Computed values

crystal & case & theory & remark & electronic reaction energy ΔE$_{r}$ [eV] & ΔG$_{rxn}$ (200 °C, each gas at 1 bar) [eV] & ΔG$_{rxn}$ (300 °C, each gas at 1 bar) [eV] & ΔG$_{rxn}$ (400 °C, each gas at 1 bar) [eV] \\
\hline
the reaction 2 RuH2(PF3)4(g) + 3 SiHCl3(g) + H2(g) → Ru2Si3(s) + 8 PF3(g) + 9 HCl(g) & - & optB88-vdW//rev-vdW-DF2 & this method missed its lab check, putting depositions too far uphill & 8.58 & 0.27 & -1.32 & -2.90 \\
reaction 13/3 AlH3(N(CH3)3)(g) + TiI4(g) → Al3Ti(s) + 4/3 AlI3(g) + 13/3 N(CH3)3(g) + 13/2 H2(g) & - & r²SCAN+rVV10//rev-vdW-DF2 & this method missed its lab check, putting depositions too far uphill & -0.64 & -4.76 & -5.55 & -6.36 \\
reaction 3 RhCp(CO)2(g) + 8 SiH2I2(g) → Rh3Si4(s) + 3 CpH(g) + 4 SiI4(g) + 6 CO(g) + 13/2 H2(g) & - & RPBE//rev-vdW-DF2 & this method missed its lab check, putting depositions too far uphill & -0.26 & -4.93 & -5.83 & -6.73 \\
reaction Ir(MeCp)(cod)(g) → Ir(s) + 37/4 C(s) + 19/4 CH4(g) & cod: 1,5-cyclooctadiene & RPBE//rev-vdW-DF2 & this method missed its lab check, putting depositions too far uphill & -5.00 & -7.67 & -8.16 & -8.64 \\
the reaction Mo(CH2CHCH2)Cp(CO)2(g) + 3 CH3CH(CH3)OH(g) → Mo(s) + 3 CH3C(CH3)O(g) + 8/3 CH3CHCH2(g) + 2 CO(g) & - & rev-vdW-DF2 & this method missed its lab check, putting depositions too far uphill & 2.76 & -0.84 & -1.52 & -2.18 \\
reaction 2 RhAl(s) + [RhCl3]2(g) → 4 Rh(s) + [AlCl3]2(g) & - & optB88-vdW//rev-vdW-DF2 & this method missed its lab check, putting depositions too far uphill & -6.55 & -6.38 & -6.35 & -6.32 \\
reaction Rh(CH2CHCHCH2)Cp(g) + 9 (CH3)2NNH2(g) → Rh(s) + 9 CH3NCH2(g) + 9 HCN(g) + 29/2 H2(g) & - & RPBE//rev-vdW-DF2 & this method missed its lab check, putting depositions too far uphill & 11.69 & -8.20 & -11.46 & -14.77 \\
reaction Mo(s) + H2O2(g) → MoO2(s) + H2(g) & - & r²SCAN+rVV10//rev-vdW-DF2 & not checked against measurements & -5.14 & -4.99 & -4.92 & -4.85 \\
reaction 3 IrSi(s) + SiH3Cl(g) → 3/4 Ir4Si5(s) + 1/4 SiCl4(g) + 3/2 H2(g) & - & r²SCAN+rVV10//rev-vdW-DF2 & not checked against measurements & -0.61 & -0.86 & -0.91 & -0.95 \\
reaction [CoCl2]2(g) + 2 SiH2Cl2(g) → Co2Si(s) + SiCl4(g) + 4 HCl(g) & - & rev-vdW-DF2 & this method missed its lab check, putting depositions too far uphill & -2.96 & -3.68 & -3.81 & -3.95 \\
the reaction Ru(acac)3(g) + 3/2 SiH(CH3)3(g) → Ru(s) + 3/2 SiH3OC(CH3)(CHC(CH3)(O))(g) + 21/4 C2H4(g) + 3/2 CO2(g) & acac: acetylacetonate & optB88-vdW//rev-vdW-DF2 & this method missed its lab check, putting depositions too far uphill & 5.03 & 0.30 & -0.58 & -1.44 \\
reaction 12/7 Ni2Si(s) + Ni(EtCp)2(g) → 1/7 Ni31Si12(s) + 19/2 C(s) + 9/2 CH4(g) & - & rev-vdW-DF2 & this method missed its lab check, putting depositions too far uphill & -5.95 & -8.02 & -8.39 & -8.75 \\
the reaction 9 AlH3(N(CH3)3)(g) + Co2(CO)8(g) → Co2Al9(s) + 9 N(CH3)3(g) + 8 CO(g) + 27/2 H2(g) & - & rev-vdW-DF2 & this method missed its lab check, putting depositions too far uphill & 2.93 & -10.37 & -12.92 & -15.48 \\
reaction Cu(hfac)(vtms)(g) + 3 Al(CH3)3(g) → CuAl2(s) + Al(hfac)(CH3)2(g) + vtms(g) + 7/8 CH3CCH(g) + 35/8 CH4(g) & hfac: hexafluoroacetylacetonate, vtms: vinyltrimethylsilane, SiC5H12 & r²SCAN+rVV10//rev-vdW-DF2 & this method missed its lab check, putting depositions too far uphill & -2.96 & -4.34 & -4.62 & -4.90 \\
reaction Ir(CH2CHCHCH2)Cp(g) + 47/2 N2O(g) → Ir(s) + 9 CO2(g) + 47/2 N2(g) + 11/2 H2O(g) & - & r²SCAN+rVV10//rev-vdW-DF2 & this method missed its lab check, putting depositions too far uphill & -59.82 & -70.48 & -72.50 & -74.55 \\
reaction Nb(N(CH3)2)5(g) + 15/2 SiH2I2(g) → NbSi2(s) + 2 SiI4(g) + 7/2 SiI2(g) + 5 HCN(g) + 10 H2(g) + 5 CH4(g) & - & rev-vdW-DF2 & this method missed its lab check, putting depositions too far uphill & 9.43 & -3.08 & -5.34 & -7.61 \\
reaction 1/2 [RuF5]2(g) + 3/4 Si3H8(g) → RuSi(s) + 5/4 SiF4(g) + 3 H2(g) & - & optB88-vdW//rev-vdW-DF2 & this method missed its lab check, putting depositions too far uphill & -11.05 & -12.61 & -12.91 & -13.20 \\
the reaction 1/3 [CuI]3(g) → Cu(s) + 1/2 I2(g) & - & r²SCAN+rVV10//rev-vdW-DF2 & this method missed its lab check, putting depositions too far uphill & 0.06 & 0.04 & 0.04 & 0.04 \\
reaction IrH(PF3)4(g) + Al(CH3)3(g) → IrAl(s) + 4 PF3(g) + C2H6(g) + CH4(g) & - & RPBE//rev-vdW-DF2 & this method missed its lab check, putting depositions too far uphill & -1.40 & -4.05 & -4.58 & -5.09 \\
reaction TiBr4(g) + 7/2 [AlH(CH3)2]2(g) → TiAl2(s) + 4 Al(CH3)2Br(g) + AlH2(CH3)(g) + 5 CH4(g) & - & optB88-vdW//rev-vdW-DF2 & this method missed its lab check, putting depositions too far uphill & -0.77 & -4.11 & -4.83 & -5.53 \\
reaction TiCpCl3(g) + 2 SiH3CH3(g) → TiSi2(s) + 7/5 CpH(g) + 14/5 H2(g) + 3 HCl(g) & - & RPBE//rev-vdW-DF2 & this method missed its lab check, putting depositions too far uphill & 4.79 & 2.14 & 1.67 & 1.20 \\
gas-to-solid reaction forming one TaSi$_{2}$(s) from TaCl$_{5}$(g) and 9/2 Si$_{2}$H$_{6}$(g), with 5/2 SiCl$_{2}$(g), 9/2 H$_{2}$(g) and 9/2 SiH$_{4}$(g) as by-products & - & rev-vdW-DF2 & this method missed its lab check, putting depositions too far uphill & 1.18 & -2.41 & -3.08 & -3.74 \\
net reaction Ni(CH$_{2}$CHCH$_{2}$)$_{2}$(g) + Si$_{2}$H$_{6}$(g) = NiSi$_{2}$(s) + 2CH$_{3}$CHCH$_{2}$(g) + 2H$_{2}$(g) & - & r²SCAN+rVV10//rev-vdW-DF2 & this method missed its lab check, putting depositions too far uphill & -3.29 & -4.35 & -4.59 & -4.83 \\
reaction MoI4(g) + 3 SiH4(g) → MoSi2(s) + SiI4(g) + 6 H2(g) & - & rev-vdW-DF2 & this method missed its lab check, putting depositions too far uphill & -3.53 & -4.90 & -5.15 & -5.41 \\